According to scalar-relativistic PBE0, an isolated system of one neutral fluorine atom and one neutral silicon atom (lowest electronic state found, relative to the separated-atom limit) (remark: not checked against measurements) has a pair potential V(r) at r = 1.4 Å of -5.034 eV.
According to r2SCAN-D4//ωB97X-D3(BJ), the gas-phase dissociation SiMe3(OCH2CF3) → SiMe3 + OCH2CF3 (remark: not checked against measurements) has a bond dissociation energy (BDE) at 0 K of 4.82 eV.
At the a mean-field microkinetic model on optB88-vdW//rev-vdW-DF2 (worse than guessing on published processes) level, thermal atomic layer deposition of Ru on Ru(10-15) from Ru(tmm)(CO)3 and H2O, with the metal precursor dosed first (doses: 10 Pa for 2 s then 100 Pa for 10 s, with 5 s purges, tmm: trimethylenemethane) (remark: this model missed its lab check; every site acts as a step edge in the model; the precursor already loosens a ligand as it lands; the model has no sink for the precursor's carbon, so any that stays limits growth; no growth of Ru, with solid C favoured; that may be false, as this functional puts deposition too far uphill; not yet steady) shows a net number of Ru atoms deposited per unit area per cycle at 100 °C of 0.0099 atoms/nm².
According to ωB97M-V//ωB97X-D3(BJ), the gas-phase electron-impact dissociative ionization e + W(CO)5(PH3) → W(CO)4(PH3)⁺ + CO + 2e (remark: not checked against measurements; far from the other functionals) has a thermochemical threshold at 0 K of 9.26 eV.
According to r2SCAN-D4/SMD//B3LYP-D4, the aqueous cleavage of the Si-Si bond of Si(OH)3-SiH3 (a cluster model of silicon) by OH⁻ (2 further explicit waters, etchant at 1 mol/L, associative path) (remark: this method missed its lab check) has a ΔG‡ at 25 °C (maximum rise in G from the reactants or any prior minimum) of 48.6 kJ mol⁻¹ and a per-bond log10 TST rate (rate in s⁻¹) for 1 M etchant at T = 25 °C of 4.3.
According to r2SCAN on r2SCAN+rVV10 geometries, the reaction Sn-O + HF → Sn-F + H-O of one molecule with one Sn-O bond in amorphous SnO2 (at one 2.25 Å bond picked as typical, with the attacked Sn bonded to 6 O, and the leaving O to 3 Sn at angles of 106° and 118° to the bond) (remark: the same calculation in r2SCAN+rVV10 missed its lab check on reaction energies; a learned potential made the glass; other bonds change too; the search is unsure in glasses with a metal; the molecule splits at another bond first) has an energy of reaction from the separated gas molecule and glass, negative when energetically favored of 0.65 eV.
At the RPBE//r2SCAN+rVV10 level, the reaction O-H* + HfCp(NMe2)3 → O-Hf(C5H5)(NMe2)2* + HNMe2 (first ligand exchange) on α-cristobalite SiO2(101) with 4.9 single Si-OH groups per nm² (cell cross-section 1.63 nm² parallel to the surface) (remark: r2SCAN+rVV10 missed its lab check on barriers; a lower path may exist) shows an Ea (relative to the adsorbed state) of 0.02 eV, a TS energy vs. separated reactants of 0.21 eV, an activation energy of the reverse reaction starting from the adsorbed products of 0.35 eV and an overall energy barrier including desorption (largest rise from any state to a later one) of 0.21 eV.
At the r2SCAN+rVV10//rev-vdW-DF2 level, the CCHCCHCO adsorbate on Rh(111) (remark: the same calculation in rev-vdW-DF2 missed its lab check; the slab's lower magnetic state isn't used) shows a ΔE_form with CH4, H2O and H2 gases as the energy reference of 6.08 eV.
At the DD-PBE0 on HSE06 geometries level, Zn_Si–N_Si in c-elemental silicon (charge 0, spin 1/2, about Cs symmetry, nucleus: Si with 4 Si at 2.36 to 2.37 Å, 3.85 Å from the atom with the most spin, mean of 2 alike) (remark: the isotropic part lacks core polarization) shows a ²⁹Si isotropic hyperfine coupling constant of -5.58 MHz and an anisotropic HF interaction constant b for ²⁹Si (defined by A∥ = a + 2b) of -2.65 MHz.
At the LAK + Boltzmann transport with a constant relaxation time level, C15 ZrMo2 (r2SCAN-relaxed structure) (remark: the same calculation in r2SCAN missed its lab check on Hall coefficients for a constant mean free path) shows a normal Hall coefficient at 295 K (low field, negative for n-type conduction) of 1.03 ×10⁻¹⁰ m³/C.
According to rev-vdW-DF2//r2SCAN+rVV10, CO on am-HfO2 with a surface OH concentration of 6.7×10¹⁴ cm⁻² (molecular adsorption, coverage 0.84 nm⁻²) (remark: not checked against measurements; one small patch, and a learned potential made the glass) has an energy of adsorption, negative when adsorption is favorable of -0.40 eV.
According to RPBE+D4, interstitial C at the coincidence interface of B20 CoSi(001) with two sheets of graphene (one solute atom in 0.77 nm², cells matched 4:15 at the surfaces, in-plane twist 15°, graphene strains 0.8% and -3%) (remark: the same calculation in r2SCAN missed its lab check; an idealized interface, with no sites tried inside the graphene; the interface was relaxed in a higher electronic state; the host has moments that may be an artifact) has a segregation-induced change in the ideal work of separation per solute atom left on the graphene side (Rice-Wang, negative = embrittling) of 4.53 eV.
According to RPBE//rev-vdW-DF2, CH3 on (111)-oriented iridium with a preadsorbed MeCp density of 1.9 × 10¹⁴ cm⁻² (1.61 nm² of surface per periodic cell) (remark: the same calculation in rev-vdW-DF2 missed its lab check on clean surfaces; the clean surface's cell may differ in width) has a change in E_ads with respect to the pristine surface (positive = less strongly bound) of 0.10 eV.
According to r2SCAN+rVV10, one Nb atom on free-standing pristine monolayer InSe (remark: this method missed its lab check; the highest hop lies on one face, not in the crossing) has an energy of the transition state for crossing the sheet, with the free atom as zero of -2.39 eV and a relative energy of the pass-through transition state (zero: Nb atom in its bulk) of 4.37 eV.
According to rev-vdW-DF2, P adsorbed on Al(111) (P at its most stable site, 2.0 atoms/nm²) has a smallest of the three phosphorus vibration frequencies in the rigid-lattice approximation of 218 cm^-1, a P vib. freq. (fixed host, 2nd highest of 3 modes) of 227 cm^-1 and a P vib. freq. (fixed host, max. of 3 modes) of 301 cm^-1.
At the HISS level, the Ga_In defect in c-indium sesquioxide (6-fold O-coordinated In site, mean distance 2.18 Å, total magnetic moment 1 μB for q = +1 and 0 μB for q = 0) (remark: the host also self-traps holes; from an extrapolated curve; such barriers missed their lab check, and real ones can be far lower) shows a classical hole capture barrier at charge 0 from the configuration coordinate diagram of 0.05 eV and a ΔEb for h⁺ capture (Marcus), initial charge state 0 of 0.07 eV.